Simulation summary

interstitial silicon within the layer of free-standing single-layer 2H-MoS2 was studied in HSE (remark: the same atoms are lower as another defect; not checked against measurements), where its binding energy of the free neutral atom to the sheet (positive if bound) equals 0.37 eV. a single-atom Mo adsorbate on the S face of unsupported Janus 2H MoSSe monolayer was studied in rev-vdW-DF2 (remark: the same atoms are lower as another defect; not checked against measurements), where its binding energy of the free neutral atom to the sheet (positive if bound) equals 1.90 eV. Within HSE, free-standing 2H-WS2 monolayer with an adsorbed Si atom (remark: not checked against measurements) is found to have a binding energy of the free neutral atom to the sheet (positive if bound) of 0.97 eV. substrate-free 1L 1T-SnS2 containing an intralayer Sn interstitial was studied in HSE (remark: the same atoms are lower as another defect; not checked against measurements), where its binding energy of the free neutral atom to the sheet (positive if bound) equals 0.96 eV.